Simulation summary

We ran r²SCAN+rVV10 on Cd₂AsBr (Pmc2₁) and found that its larger of the average electron and hole effective masses is 0.81 mₑ. When HgCdAsBr (Pmma) is calculated with r²SCAN+rVV10, the larger of the average electron and hole effective masses is 0.51 mₑ.